First-principles data

NaY2C [P63/mmc] by DFT (r2SCAN) -> maximum local magnetic moment 0.15 μ_B, saturation magnetization 0.17 T, abs(P(EF)) 39 %, energy advantage of parallel spin alignment over the best alternative arrangement 29 meV per magnetic atom
Li5S13Sc3Zn6 [P3m1, trigonal] by DFT (r2SCAN) -> magnetic moment 0.00 μB per atom